We ran PET-OMat-S (machine-learned potential) on a neutral vanadium vacancy in tetragonal MgVRu2 (P4/mmm) (32-atom supercell, referenced to the pure elements) and found that its defect formation energy is 4.05 eV.
When a neutral sulfur vacancy (site 5 of 5) in monoclinic Sn2Pt2S5Se3 (Pm) (24-atom supercell, referenced to the pure elements) is calculated with PET-MAD-S 1.6+D3(BJ) (machine-learned potential), the defect formation energy is 2.31 eV.
We ran DFT-r2SCAN on a neutral carbon vacancy in orthorhombic Hf3GaC (Cmcm) (30-atom supercell, referenced to the pure elements) and found that its defect formation energy is 3.10 eV.
When a neutral Se vacancy (5-fold site) in Ca6YSe8 (Fm-3m) (30-atom cell, from the pure elements) is calculated with r2SCAN+D3(BJ)-ATM, the defect formation energy is 0.96 eV.
When neutral antisite aluminum on the iridium sublattice in trigonal Ir2Al3 (P-3m1) (45-atom cell, Al-rich growth conditions) is calculated with DFT-HSE06 (remark: doubtful: it includes the strain energy of another functional's geometry), the defect formation energy is -1.70 eV.
We ran r2SCAN-L on a neutral Ta-on-Pd antisite (site 4 of 4) in Y2TaPd9 (P4/mmm) (24-atom cell, from the pure elements) (remark: doubtful: it includes the strain energy of another functional's geometry) and found that its defect formation energy is 2.32 eV.
We ran DFT-PBEsol on a neutral zinc vacancy (site 6 of 7) in trigonal CdZn7O8 (P3m1) (64-atom supercell, referenced to the pure elements) and found that its defect formation energy is 5.43 eV.
We ran rSCAN on neutral lithium in an interstitial position in orthorhombic Hf2Pt2InSb (Fdd2) (24-atom supercell, referenced to the pure elements) (remark: doubtful: it includes the strain energy of another functional's geometry) and found that its defect formation energy is 0.66 eV.